Computed values

lone W adatom on the Pd-alloyed Al(111) surface, with Pd in 25% of top-layer sites / r2SCAN+rVV10 (remark: functionals disagree on its spin; the added element's arrangement is assumed) / distance to the nearest Al atom (at the easiest hop's saddle) 2.47 Å / height above the clean surface's outermost atom (at the easiest hop's saddle) 1.76 Å / magnitude of its Hirshfeld spin moment (at the easiest hop's saddle) 2.60 μB